DFT results

Formula	Symmetry	Method	E_f [eV atom⁻¹]
orthorhombic Ca2Cl3F	Pmn21, #31	PET-MAD-S 1.6 (machine-learned potential)	-3.06
rhombohedral AuCa2N	R-3m, #166	PBEsol+D3(BJ)	-0.99
rhombohedral Cu3PtTa2	R-3m, #166	PET-OMat-S (machine-learned potential)	-0.06
cubic SnInCu	F-43m, #216	r2SCAN+D3(BJ)-ATM	-0.02
SrCaAg2Ni2Si4	C222	MACE-MPA-0 (machine-learned potential)	-0.35
tetragonal IrMnTiHf	P4mm, #99	PBEsol	-0.62
rhombohedral KBrF2	R-3m, #166	r2SCAN-L	-1.86
monoclinic ZnMg3Si4O12	C2, #5	SevenNet-0 (machine-learned potential)	-2.68